PBE predicts that the Ta-W-Co-Cu compound TaWCo3Cu in R3m, #160 (under biaxial strain of +1% in the (0001) plane) has a N(E) within ~0.2 eV of EF of 1.280 states/eV per atom, an E(ε) − E(0) of 3.671 meV per atom and a mean in-plane stress σ∥ (positive = tensile) of 4.675 GPa.